Calculated properties

When Hg$_\text{Si}$ in 4H-SiC (4H polytype, charge -1, spin 1/2, on the hexagonal site of Si, about C1 symmetry, nucleus: Si with 4 C at 1.84 to 1.90 Å, 1.84 Å from the atom with the most spin, mean of 2 alike) is calculated with HSE06 (remark: the isotropic part lacks core polarization), the isotropic part of the ²⁹Si hyperfine tensor is 20.9 MHz and the b(²⁹Si) (A∥ = a + 2b) is -0.24 MHz. When Cr on Si's site in Si2N2O (Cmc21) (charge -1, spin 3/2, about C1 symmetry, nucleus: Si with 1 O at 1.64 Å and 3 N at 1.69 to 1.74 Å, 2.99 Å from the atom with the most spin) is calculated with PBEsol on HSE06 geometries (remark: the isotropic part lacks core polarization), the isotropic part of the ²⁹Si hyperfine tensor is -11.2 MHz and the b(²⁹Si) (A∥ = a + 2b) is -0.68 MHz. When Pt on Si's site next to Sn on Si's site in diamond cubic Si (Fd-3m) (charge +1, spin 1/2, about Cs symmetry, nucleus: Si with 4 Si at 2.35 Å, 3.76 Å from the atom with the most spin, mean of 2 alike) is calculated with PBEsol on HSE06 geometries (remark: the isotropic part lacks core polarization), the isotropic part of the ²⁹Si hyperfine tensor is -16.1 MHz and the b(²⁹Si) (A∥ = a + 2b) is -3.72 MHz. When N on O's site next to interstitial Li in α-quartz SiO2 (P3221) (charge -1, spin 1/2, about C1 symmetry, nucleus: Si with 4 O at 1.66 to 1.74 Å, with the most spin) is calculated with HSE06 (remark: this charge is never the stable one; the isotropic part lacks core polarization), the isotropic part of the ²⁹Si hyperfine tensor is -969 MHz and the b(²⁹Si) (A∥ = a + 2b) is -38.1 MHz.